r2SCAN+rVV10 predicts that the (1 0 0) surface plane of FeZr3 (Cmcm, orthorhombic) (8.1 Å thick layer) has a work function φ of 3.34 eV.

optB86b-vdW gives the (1 1 0) surface plane of SnCuAg (F-43m, cubic) (4.3 Å thick layer) a work function φ of 4.37 eV.

DFT (PBEsol) predicts that the (10-11) surface of Zr6Mn7 (R-3m) (12.5 Å film) has a work function φ of 3.48 eV.

r2SCAN+D3(BJ)-ATM predicts that the (110) surface of IrRh4 (I4/m) (8.5 Å film) has a work function φ of 4.61 eV.

DFT (PBEsol) predicts that the (11-20) surface plane of Zn2Mg2BaGe2 (R-3m, rhombohedral) (11.2 Å thick layer) has a work function φ of 3.44 eV.

DFT (PBEsol) predicts that the (0 0 1) surface plane of Ga2Os (Fddd, orthorhombic) (4.3 Å thick layer) has a work function φ of 4.71 eV.

rev-vdW-DF2 gives the (0001) surface plane of PtRh3 (P63/mmc, hexagonal) (4.4 Å thick layer) a work function φ of 5.61 eV.

v2-sregTM predicts that the (110) surface of NbW4Mo (Amm2) (7.8 Å film) has a work function φ of 4.31 eV.

r2SCAN meta-GGA gives a free-standing 2D crystal of silicon monotelluride (SiTe) (P-3m1, trigonal) (layer number N = 1) a work function φ of 3.81 eV.

TASK gives the (0 1 0) surface plane of GaAu2Te3 (Cc, monoclinic) (6.6 Å thick layer) a work function φ of 5.23 eV.

r2SCAN meta-GGA predicts that the (10-10) surface plane of Zn2AgAu2Ca (P-3m1, trigonal) (7.7 Å thick layer) has a work function φ of 4.41 eV.

HISS gives the (100) surface of ZrRhCuSi2 (I-4m2) (3.7 Å film) a work function φ of 4.27 eV.

r2SCAN meta-GGA gives the (0 1 0) surface plane of Al4CuAg2 (Imm2, orthorhombic) (9.6 Å thick layer) a work function φ of 4.39 eV.

DFT (PBEsol) gives the (0 1 0) surface plane of niobium(IV) oxide (NbO2) (P-1, triclinic) (8.6 Å thick layer) a work function φ of 4.42 eV.

r2SCAN meta-GGA gives the (10-10) surface plane of Cu6TaTi2 (P6/mmm, hexagonal) (12.6 Å thick layer) a work function φ of 4.69 eV.

DFT-LDA gives the (1 1 0) surface plane of NiSc2Mg (P4/mmm, tetragonal) (6.8 Å thick layer) a work function φ of 3.52 eV.

r2SCAN meta-GGA predicts that a thin (10-10)-oriented layer of CoTiGe (thickness ≈ 10 Å, indices referred to the ordered cell, Mo substituted for the outermost Co) has a work function φ of 4.17 eV.

HSE06 hybrid DFT predicts that a thin (10-11)-oriented layer of Fe2BaH6 (~9 Å thick, indexed on the ordered crystal's axes) has a work function φ of 3.26 eV.

HISS predicts that the (1 0 0) surface plane of Co4HfAs2 (P42/mnm, tetragonal) (7.0 Å thick layer) (remark: doubtful) has a work function φ of 4.51 eV.

HSE06 hybrid DFT gives the (1 0 0) surface plane of CuAg2Mg (I-4m2, tetragonal) (5.9 Å thick layer) a work function φ of 3.97 eV.

DFT (PBEsol) gives the (1 1 0) surface plane of ZnPdRhMg (F-43m, cubic) (6.4 Å thick layer) a work function φ of 4.48 eV.

HSE06 hybrid DFT gives the (100) surface of Ni3Sn2Sb (Cmcm) (11.8 Å film) a work function φ of 4.57 eV.

HSE06 hybrid DFT predicts that the (001) surface of NaRuPb2O6 (P21/c) (8.1 Å film) (remark: doubtful: the cells may differ in a second way, such as a distortion that only some of them made, so their differences needn't come from the stated change) has a work function φ of 4.76 eV.

DFT (PBEsol) predicts that the (1 1 0) surface plane of Cu5NiPt4 (C2/m, monoclinic) (10.9 Å thick layer) has a work function φ of 5.17 eV.